{"formula": "trigonal P2 Pt2 Sr1 Y1", "sg": "P-3m1, no. 164", "case": "neutral B in an interstitial position (B_{i}), 24-atom cell", "xc": "vdW-DF-cx", "density of states within about 0.4 eV of the Fermi level [states/eV per atom]": 0.346}
{"formula": "cubic Cd3 Zr1", "sg": "Pm-3m, no. 221", "case": "(111) face, 12.5 Å film", "xc": "DFT-LDA", "remark": "doubtful: it includes the strain energy of another functional's geometry", "surface energy [J/m²]": 1.3}
{"formula": "hexagonal As1 Ba1 Pd1", "sg": "P-6m2, no. 187", "case": "(11-20) face, 10.8 Å film", "xc": "TM", "density of states within about 0.2 eV of the Fermi level [states/eV per atom]": 0.784}
{"formula": "orthorhombic Al2 Ta3 W3", "sg": "Pmm2, no. 25", "xc": "EAM (force field)", "volume [Å³ per atom]": 18}